## ordered CaSe0.5S0.5 (R-3m)
DFT (r2SCAN) results
average vibrational frequency of the calcium atoms: 180 cm-1
average vibrational frequency of the selenium atoms: 133 cm-1
average vibrational frequency of the sulfur atoms: 207 cm-1

## Bi2MgCa2 (Cmc21)
r2SCAN+rVV10 results
average vibrational frequency of the calcium atoms: 145 cm-1
average vibrational frequency of the magnesium atoms: 215 cm-1
average vibrational frequency of the bismuth atoms: 71 cm-1

## Li2KAs (Pmmn)
DFT (r2SCAN) results
average vibrational frequency of the potassium atoms: 95 cm-1
average vibrational frequency of the lithium atoms: 332 cm-1
average vibrational frequency of the arsenic atoms: 118 cm-1

## pyrochlore Ir2Y2O7
DFT (r2SCAN) results
average vibrational frequency of the yttrium atoms: 171 cm-1
average vibrational frequency of the iridium atoms: 193 cm-1
average vibrational frequency of the oxygen atoms: 458 cm-1

## Sn2Ta (Fddd)
DFT (r2SCAN) results
average vibrational frequency of the tantalum atoms: 134 cm-1
average vibrational frequency of the tin atoms: 110 cm-1

## Cr3Sr4O9 (P1)
r2SCAN+U results
average vibrational frequency of the strontium atoms: 144 cm-1
average vibrational frequency of the chromium atoms: 317 cm-1
average vibrational frequency of the oxygen atoms: 408 cm-1

## AlBa3As3 (Cmce)
r2SCAN+rVV10 results
average vibrational frequency of the barium atoms: 80 cm-1
average vibrational frequency of the aluminum atoms: 282 cm-1
average vibrational frequency of the arsenic atoms: 127 cm-1

## V2MgO5 (Cmcm)
r2SCAN+U results
average vibrational frequency of the magnesium atoms: 307 cm-1
average vibrational frequency of the vanadium atoms: 368 cm-1
average vibrational frequency of the oxygen atoms: 448 cm-1

## CuFeV4O12 (C2)
r2SCAN+U results
average vibrational frequency of the copper atoms: 122 cm-1
average vibrational frequency of the iron atoms: 219 cm-1
average vibrational frequency of the vanadium atoms: 395 cm-1
average vibrational frequency of the oxygen atoms: 417 cm-1

## Zr2FeNiSb2 (I-42d)
DFT (r2SCAN) results
average vibrational frequency of the zirconium atoms: 179 cm-1
average vibrational frequency of the iron atoms: 233 cm-1
average vibrational frequency of the nickel atoms: 196 cm-1
average vibrational frequency of the antimony atoms: 155 cm-1

## LaSr2SbO6 (P21/c)
DFT (r2SCAN) results
average vibrational frequency of the strontium atoms: 128 cm-1
average vibrational frequency of the lanthanum atoms: 148 cm-1
average vibrational frequency of the antimony atoms: 241 cm-1
average vibrational frequency of the oxygen atoms: 381 cm-1

## PtNiGeO6 (P-31c)
r2SCAN+U results
average vibrational frequency of the nickel atoms: 202 cm-1
average vibrational frequency of the platinum atoms: 205 cm-1
average vibrational frequency of the germanium atoms: 240 cm-1
average vibrational frequency of the oxygen atoms: 478 cm-1